## AlN in F-43m, in shear on (111) along [-1-12], other stresses relaxed
r²SCAN results
remark: past the first instability in r2SCAN
strain perpendicular to the slip plane at a shear strain of 21%: 1.3 %
strain perpendicular to the slip plane at a shear strain of 24.5%: 2.0 %
strain perpendicular to the slip plane at a shear strain of 28%: 2.6 %
strain perpendicular to the slip plane at a shear strain of 31.5%: 3.3 %
strain perpendicular to the slip plane at a shear strain of 35%: 3.9 %
strain perpendicular to the slip plane at a shear strain of 38.5%: 4.4 %